Task: estimate the rev-vdW-DF2 result for AlCl3 adsorbed on Al/Ni-terminated NiAl(110) precovered with 3.0 Me-amd per nm² (1.64 nm² cell, Me-amd: N,N'-dimethylacetamidinate).
Answer: shortest adsorbate-to-substrate Al–Ni bond distance 2.38 Å, shortest bond between an Al atom of the adsorbate and an Al atom of the surface 3.10 Å, shortest adsorbate-to-substrate Cl–Al bond distance 2.61 Å and d_max(Al-Cl) within the adsorbate 2.33 Å